DFT results

formula & symmetry & system & functional & remark & result & experiment \\
\hline
Ti$_{2}$Ba$_{2}$O$_{5}$ & P4/mmm & neutral He in an interstitial position (He$_{\mathrm{i}}$), supercell size: 36 atoms & r²SCAN & - & max. displacement of host atoms 0.122 Å & - \\
Th2NSbO & I-4m2 & (100) surface, 8.0 Å film & PBEsol & - & work function φ 2.90 eV & - \\
Pt$_{3}$Pd$_{2}$Co$_{4}$Fe & Pmm2 & - & r²SCAN & - & near-Fermi-level density of states (DOS, window half-width ≈ 0.4 eV) 0.763 states/eV per atom; spin polarisation of the electronic states near the Fermi level -60.72 %; maximum site-projected spin moment 3.235 μ_B & - \\
Al$_{3}$Zn$_{4}$ & P6$_{3}$/m & neutral antisite Zn on the Al sublattice (ZnAl), supercell size: 28 atoms & r²SCAN & - & average outward movement of the atoms coordinating the defect site -0.010 Å; max. displacement of host atoms 0.035 Å & - \\
Al$_{4}$ZnNi$_{2}$Hf & I4/mmm & - & HSE06 & - & near-Fermi-level density of states (DOS, window half-width ≈ 0.4 eV) 0.290 states/eV per atom & - \\
Pb$_{3}$TeO$_{4}$I$_{2}$ & C2 & neutral antisite I on the Pb sublattice (IPb) (site 2 of 3), supercell size: 30 atoms & r²SCAN & - & average outward movement of the atoms coordinating the defect site 0.296 Å; max. displacement of host atoms 0.314 Å & - \\
SrInClBr2 & P21/m & - & PBEsol & - & calculated bandgap energy 2.71 eV & - \\
FeB-type CuY & - & neutral Cu-site vacancy (VCu), supercell size: 32 atoms & r²SCAN & - & near-Fermi-level density of states (DOS, window half-width ≈ 0.4 eV) 0.734 states/eV per atom & - \\
Sc$_{3}$As$_{2}$Te & P6$_{3}$/mmc & neutral As-site vacancy (VAs), supercell size: 48 atoms & r²SCAN & - & near-Fermi-level density of states (DOS, window half-width ≈ 0.4 eV) 0.367 states/eV per atom & - \\
AlFe$_{3}$Si$_{2}$ & P4/mmm & - & PBEsol & - & cell volume per atom 10.6 A^3/atom & - \\
GaCuPt$_{2}$ & I4/mmm & neutral antisite Ga on the Cu sublattice (GaCu), supercell size: 32 atoms & LDA & - & near-Fermi-level density of states (DOS, window half-width ≈ 0.4 eV) 0.246 states/eV per atom & - \\
CdLiAgSiS$_{4}$ & I-4 & - & r²SCAN & - & a-axis length 5.514 Å; lattice constant c 11.22 Å; ρ 3.735 g/cm^3; average nearest-neighbor distance 2.274 Å; average bond length from S to its 4 closest atoms 2.413 Å & - \\
ordered Sn$_{0.5}$Ge$_{0.4}$Si$_{0.1}$ & Cm & neutral Sn-site vacancy (VSn) (site 1 of 5), supercell size: 30 atoms & r²SCAN & - & average outward movement of the atoms coordinating the defect site -0.411 Å; max. displacement of host atoms 0.626 Å & - \\
ordered ZnSe$_{0.5}$Te$_{0.5}$ & P3m1 & substitutional In on the Zn site (InZn) (next to 1 Se and 3 Te), site fraction 1/18 & r²SCAN & doubtful & ΔE$_{sub}$ 1.50 eV & - \\
KAg2PSe4 & I-42m & (100) surface, 10.3 Å film & PET-OMat-S+D3(BJ) (machine-learned potential) & - & specific surface energy 0.32 J/m² & - \\
GaHf$_{6}$P$_{2}$(10-10) surface & P-62m & slab thickness = 18.5 Å & optB88-vdW & - & work function φ 3.90 eV & - \\
AlN & Fm-3m & - & HSE12 & - & calculated bandgap energy 6.54 eV & AlN (phase not stated): band gap = 6.2 eV (298 K, second group's measurement, ±0.1 eV, optical absorption) \\
Bi$_{3}$Au$_{3}$Ba & P6$_{3}$/m & neutral antisite Ba on the Bi sublattice (BaBi), supercell size: 28 atoms & MS1 & - & near-Fermi-level density of states (DOS, window half-width ≈ 0.4 eV) 0.380 states/eV per atom & - \\
Bi$_{2}$SrLi$_{4}$(10-10) surface & R-3m & slab thickness = 6.9 Å & PBEsol & doubtful: the gap is so narrow that the bands may be crossed or inverted & calculated direct band gap 0.025 eV & - \\
LuH$_{2}$O$_{2}$Cl & Pnma & substitutional N on the O site (NO) (site 2 of 2), N doping level: 12.5% & r²SCAN & doubtful: two programs disagree under PBEsol & maximum site-projected spin moment 0.254 μ_B & - \\
RbSr2BiO5 & Immm & N substituting for O (6-fold site), 1 in 20 & PBEsol & - & total spin moment per cell 1 μ_B; maximum site-projected spin moment 0.635 μ_B & - \\
Zn$_{4}$Au$_{3}$RhLa$_{2}$ & P-4m2 & neutral antisite Rh on the Au sublattice (RhAu) (4-fold site), supercell size: 30 atoms & HSE06 & - & near-Fermi-level density of states (DOS, window half-width ≈ 0.4 eV) 0.455 states/eV per atom & - \\
MgNi2Al & P4/mmm & (110) surface, 8.1 Å film & MACE-MPA-0 (machine-learned potential) & - & specific surface energy 1.38 J/m² & - \\
La3Pt2NiIn3 & P-62m & - & PBEsol & - & K$_{0}$ 91 GPa & - \\
ordered Mg$_{0.75}$Zn$_{0.25}$O(100) surface & Imm2 & slab thickness = 5.2 Å & PBEsol & - & ionization potential (IP) 5.19 eV & - \\
HfSeTe & - & sheet & r²SCAN & - & a-axis length 3.893 Å; cell length b 20.17 Å; vertical height h between the lowest and highest atoms 3.692 Å & - \\
PtNa$_{2}$O$_{3}$ & C2/m & - & HSE06 & - & ρ 7.131 g/cm^3; average nearest-neighbor distance 2.124 Å; a-axis length 5.419 Å; cell length b 9.384 Å; lattice constant c 5.603 Å; angle β between the conventional lattice vectors a and c 109.1 ° & - \\
Al$_{4}$In$_{4}$As$_{3}$Sb$_{5}$ & Fmm2 & neutral antisite As on the Al sublattice (AsAl) (next to 2 As and 2 Sb), 32-atom supercell, referenced to the pure elements & HSE06 & doubtful: it includes the strain energy of another functional's geometry & E$_{form}$ 2.04 eV & - \\
ordered GaSe$_{0.5}$S$_{0.5}$ & Cm & neutral Ga-site vacancy (VGa) (site 6 of 6), 36-atom supercell, referenced to the pure elements & rVV10 & - & E$_{form}$ 2.41 eV & - \\
EuRu2As2 & I4/mmm & (101) surface, 3.9 Å film & PBEsol & - & magnetic moment 1.35 μB/atom & - \\
TlNdSe$_{2}$(11-20) surface & R-3m & slab thickness = 4.2 Å & PET-OMat-S (machine-learned potential) & not the ground state & specific surface energy 0.37 J/m² & - \\
Mn$_{2}$Ge & - & (10-10)-oriented film, ~14 Å thick, outermost Mn replaced by Ni & BEEF-vdW & - & magnetic moment 1.27 μB/atom & - \\